{"compound": "monoclinic Ga2O3", "system": "Ca_Ga–Zn_Ga", "method": "PBE0", "transition level above valence band (0/-1) [eV]": 1.36, "transition level above valence band (-1/-2) [eV]": 1.93}
{"compound": "C14H8N2O6U", "space_group": "P-1", "system": "(101) surface, ending in half a plane of O2H2 over 2 H, from the bulk band edges", "method": "HSE", "ionization energy [eV]": 6.34}
{"compound": "V4P3", "space_group": "Cmcm", "system": "neutral V vacancy, site 8f at 0 0.34 0.53, V-rich", "method": "r²SCAN", "unrelaxed formation energy [eV]": 2.12, "change of net moment [μB]": 1.8}
{"compound": "Al2SiTe", "space_group": "I-42d", "system": "Te_i", "method": "r2SCAN+rVV10 with HSE06 band edges", "zero phonon line (electron capture at charge +2) [eV]": 0.93, "relaxation energy (electron capture at charge +2) [eV]": 0.08, "emission peak if radiative (electron capture at charge +2) [eV]": 0.85, "emission width at 300 K (electron capture at charge +2) [eV]": 0.15}
{"compound": "S2Sr3Te", "space_group": "Immm", "system": "H_i", "method": "r2SCAN+rVV10 with HSE06 band edges", "transition level above valence band (+1/-1) [eV]": 1.39, "transition level below conduction band (+1/-1) [eV]": 1.26}
{"compound": "(101) Co2InSm surface", "space_group": "Pmma", "system": "outermost layer Sm, subsurface Co and, on the other side, outermost layer Co, subsurface In", "method": "r²SCAN", "mean surface energy [J/m²]": 1.39, "mean tensile surface stress averaged over directions [N/m]": 1.7}
{"compound": "Ag2CdSiTe4", "space_group": "I-42m", "system": "P_Si", "method": "r2SCAN+rVV10 with HSE06 band edges", "transition level above valence band (+1/0) [eV]": 0.53, "transition level below conduction band (+1/0) [eV]": 0.58, "transition level above valence band (0/-1) [eV]": 0.93, "transition level below conduction band (0/-1) [eV]": 0.18}
{"compound": "Sc3C", "space_group": "R-3m", "system": "(0001) surface, ending in Sc over C and, on the other side, ending in Sc over Sc and C", "method": "r²SCAN", "mean surface energy [J/m²]": 0.94, "mean tensile surface stress averaged over directions [N/m]": -0.1}